formula & system & functional & remark & result \\
\hline
Ru-on-Ru(10$\bar{1}$5) thermal ALD (Ru(PhEt)(chd) → H$_{2}$O) & doses: 10 Pa for 2 s then 100 Pa for 10 s, with 5 s purges, PhEt: ethylbenzene, chd: 1,3-cyclohexadiene & a mean-field microkinetic model on rev-vdW-DF2 (worse than guessing on published processes) & this model missed its lab check; every site acts as a step edge in the model; the precursor already loosens a ligand as it lands; the model has no sink for the precursor's carbon, so any that stays limits growth; self-limited growth; growth that counts as self-limited may still rise with the dose & net growth per cycle (GPC) of Ru at 200 °C 14 atoms/nm² \\
thermal ALD of RuSi on Ru/Si-terminated CsCl-type RuSi(110) from Ru(tmm)(CO)3, then SiH2Cl2 & doses: 10 Pa for 2 s then 100 Pa for 10 s, with 5 s purges, tmm: trimethylenemethane & a mean-field microkinetic model on r²SCAN+rVV10//rev-vdW-DF2 (worse than guessing on published processes) & this model missed its lab check; the model has no sink for the precursor's carbon, so any that stays limits growth; some by-products' volatility is assumed; no growth of RuSi, with solid C favoured; that may be false, as this functional puts deposition too far uphill; not yet steady & net growth per cycle (GPC) of Ru at 100 °C 0.00 atoms/nm²; net growth per cycle (GPC) of Si at 100 °C 0.0052 atoms/nm² \\